Task: estimate the r2SCAN meta-GGA result for Al-site Pd in ordered Ga₀.₂₅Al₀.₇₅P [#215] (ordered phase of the alloy).
Answer: distance from the Pd atom to its nearest neighbour, P (charge +2) 2.34 Å, displacement of the Pd atom from the lattice site (charge +2) 0.05 Å, distance from the Pd atom to its nearest neighbour, P (charge -2) 2.36 Å and displacement of the Pd atom from the lattice site (charge -2) 0.02 Å